With rev-vdW-DF2//r2SCAN+rVV10, we obtain for the reaction Al* + TMEDA(g) → Al(TMEDA)* (TMEDA = tetramethylethylenediamine) at a top Al atom (originally bonded to 3 O and 3 F) on fluorinated α-Al₂O₃(0001) with 15.3 F/nm² (1.37 nm² surface cell) (remark: not checked against measurements; a state may be metastable) an energy of reaction for ligand uptake of -0.45 eV.

With rev-vdW-DF2//r2SCAN+rVV10, we obtain for the reaction Hf* + Cl* + Htfac(g) → Hf(tfac)* + HCl(g) (tfac = trifluoroacetylacetonate) at a top Hf atom (originally bonded to 4 O and 3 Cl) on chlorinated m-HfO₂(-111), Cl areal density 9.2 × 10¹⁴ cm⁻² (1.31 nm² surface cell) (remark: not checked against measurements; includes the strain of a crowded layer; may include a rearrangement of the surface) an energy of reaction for ligand uptake of -1.15 eV.

With RPBE//r2SCAN+rVV10, we obtain for the reaction Hf(py)* + pyridine(g) → Hf(py)2* (py = pyridine) at the added Hf atom (originally bonded to 6 F) on (100) HfF₄ with one additional HfF₄ unit (1.52 nm² surface cell) (remark: not checked against measurements) an energy of reaction for ligand uptake of -0.59 eV.

Calculations on the reaction Zr* + F* + H2(g) → ZrH* + HF(g) at a top Zr atom (originally bonded to 6 F) on β-phase ZrF₄(100) (1.54 nm² surface cell) with rev-vdW-DF2//r2SCAN+rVV10 (remark: not checked against measurements) yield an energy of reaction for ligand uptake of 2.21 eV.

Calculations on the reaction AlCl2* + F* + SiCl4(g) → AlCl3* + SiFCl3(g) at a top Al atom (originally bonded to 5 F) on α-AlF₃(11-20) (1.39 nm² surface cell) with ωB97M-V//r2SCAN+rVV10 (remark: not checked against measurements; a state may be metastable) yield an energy of reaction for ligand uptake of 0.44 eV.

With r2SCAN+rVV10, we obtain for the reaction Sn(SCH3)2* + F* + CH3SH(g) → Sn(SCH3)3* + HF(g) at a top Sn atom (originally bonded to 6 F) on SnF4(001) (1.65 nm² cell) (remark: not checked against measurements; a state may be metastable) an energy of reaction for ligand uptake of 0.30 eV.

Calculations on the reaction Hf* + F* + SiCl4(g) → HfCl* + SiFCl3(g) at a top Hf atom (originally bonded to 6 F) on amorphous HfF₄ model (1.39 nm² surface cell) with HSE06-D3(BJ)//r2SCAN+rVV10 (remark: not checked against measurements; one site of one small amorphous model) yield an energy of reaction for ligand uptake of -0.33 eV.

With HSE06-D3(BJ)//r2SCAN+rVV10, we obtain for the reaction Ni* + F* + Al(CH3)3(g) → Ni(CH3)* + AlF(CH3)2(g) at a top Ni atom (originally bonded to 5 F) on (110) surface of NiF₂ (1.20 nm² surface cell) (remark: not checked against measurements) an energy of reaction for ligand uptake of 0.27 eV.

With HSE06-D3(BJ)//r2SCAN+rVV10, we obtain for the reaction In(Me2amd)* + H(Me2amd)(g) → In(Me2amd)2* + H* (on O) (Me2amd = N,N'-dimethylacetamidinate) at a top In atom (originally bonded to 5 O) on adsorbate-free In₂O₃(111) (bixbyite) (1.78 nm² surface cell) (remark: not checked against measurements; a state may be metastable) an energy of reaction for ligand uptake of -0.17 eV.

Calculations on the reaction Sn* + CF3COOH(g) → Sn(CF3COO)* + H* (on O) at a top Sn atom (originally bonded to 5 O) on bare rutile SnO2(110) (1.29 nm² cell) with RPBE//r2SCAN+rVV10 (remark: not checked against measurements; sensitive to the slab's thickness) yield an energy of reaction for ligand uptake of -1.61 eV.

Calculations on the reaction Zn* + NH3(g) → Zn(NH3)* at a top Zn atom (originally bonded to 4 F and 1 O) on fluorinated wz-ZnO(10-10), 11.9 F nm⁻² (1.34 nm² surface cell) with HSE06-D3(BJ)//r2SCAN+rVV10 (remark: not checked against measurements; the surface is metastable, as it has a lower form) yield an energy of reaction for ligand uptake of -1.03 eV.

With rev-vdW-DF2//r2SCAN+rVV10, we obtain for the reaction AlBr* + F* + HBr(g) → AlBr2* + HF(g) at a top Al atom (originally bonded to 4 F and 2 O) on amorphous AlOF model (1.39 nm² cell of a rebuilt version of the surface) (remark: not checked against measurements; a state may be metastable; one site of one small amorphous model) an energy of reaction for ligand uptake of 0.53 eV.

With ωB97M-V//r2SCAN+rVV10, we obtain for the reaction Ga* + F* + Zn(C2H5)2(g) → Ga(C2H5)* + ZnF(C2H5)(g) at a top Ga atom (originally bonded to 5 F) on fivefold site on the (01-12) surface of GaF₃ (2.01 nm² surface cell) (remark: not checked against measurements; a state may be metastable) an energy of reaction for ligand uptake of 0.10 eV.

With ωB97M-V//r2SCAN+rVV10, we obtain for the reaction Y(acac)2* + F* + Hacac(g) → Y(acac)3* + HF(g) at a top Y atom (originally bonded to 8 F) on YF3(010) (1.66 nm² cell) (remark: not checked against measurements; a state may be metastable) an energy of reaction for ligand uptake of 0.29 eV.

With r2SCAN+rVV10, we obtain for the reaction Ga(C2H5)* + F* + Zn(C2H5)2(g) → Ga(C2H5)2* + ZnF(C2H5)(g) at a top Ga atom (originally bonded to 3 F and 2 O) on fluorine-passivated β-Ga₂O₃(010) with 11.6 fluorine atoms per nm² (1.37 nm² surface cell) (remark: not checked against measurements; a state may be metastable; the surface is metastable, as it has a lower form) an energy of reaction for ligand uptake of 0.89 eV.